Simulation summary

[PBEsol] Rb2SiH6 (space group Fm-3m) (remark: doubtful: two programs disagree under PBEsol): reciprocal of the direction-averaged inverse hole effective mass = 1.250 m_e
[r2SCAN] Na2MgZrSe4 (space group P2/m), +1% biaxial strain in the (010) plane, other dimensions held (remark: without LO-TO splitting): highest phonon wavenumber at q = 0 (without LO–TO splitting) = 271 1/cm